Simulation summary

formula	space group	system	functional	remark	result
Pd2NiSn4	R-3m	+4.5% uniaxial strain along [1-100]	r²SCAN	-	density of states within about 0.2 eV of the Fermi energy 0.354 states/eV per atom; E_strain 9.351 meV per atom; uniaxial normal stress (compression negative) 3.232 GPa
AgCo	R-3m, rhombohedral	(0001) biaxial strain, ε = +1.6%	HSE	doubtful: the cells may be in different spin or electronic states, so their differences needn't come from the stated change	density of states within about 0.2 eV of the Fermi energy 0.278 states/eV per atom; spin polarization around the Fermi energy -19.56 %; maximum atom-resolved spin moment 1.945 μ_B
Mo4N4Ta	I4/m, tetragonal	-	r2SCAN+SOC	-	density of states within about 0.2 eV of the Fermi energy 0.286 states/eV per atom
Au4Ba2GaZn3	P-4m2, tetragonal	(001) biaxial strain, ε = +4.5%	mBEEF	-	density of states within about 0.2 eV of the Fermi energy 0.337 states/eV per atom
IrRuSc2	Fm-3m, cubic	-	GW (G0W0 from PBE)	-	density of states within about 0.2 eV of the Fermi energy 0.514 states/eV per atom; mean carrier speed at the Fermi energy 6.838 10⁵ m/s
AlC2SnTi4	P-6m2, hexagonal	-	LDA	-	density of states within about 0.2 eV of the Fermi energy 0.338 states/eV per atom
Nb3Ta3W2	Imm2, orthorhombic	-	GGA-PBEsol	-	density of states within about 0.2 eV of the Fermi energy 1.037 states/eV per atom
CuInSe2 (copper indium diselenide)	R-3m, rhombohedral	-	mBEEF	-	density of states within about 0.2 eV of the Fermi energy 0.454 states/eV per atom; mean carrier speed at the Fermi energy 4.286 10⁵ m/s